TaN (P-62m), Li on Ta's site, the lowest of the inequivalent sites, rich limits set by the pure elements or spontaneous vacancies, ignoring other compounds / RPBE on r²SCAN geometries (remark: not checked against measurements; may not be converged with the cell's size) / defect formation energy of dissolved Li, Ta-rich chemical potentials, bulk Li reference 0.36 eV / defect formation energy of dissolved Li, N-rich chemical potentials, bulk Li reference -1.61 eV
monoclinic ZrO2 (P21/c), Ga on Zr's site next to N on O's site, charge +3, at a 3-fold site of O, C1 symmetry, local vibrational mode: the 2nd highest of 2, mainly a stretch of O-N / r²SCAN (remark: its lab check passed, but had no case like this) / harmonic wavenumber shift Δν for ¹⁵N-for-¹⁴N substitution at the defect's nitrogen atom -20.2 cm^-1 / harmonic isotopic shift on replacing ¹⁶O with ¹⁸O at a site 1.36 Å from the defect's N -16.2 cm^-1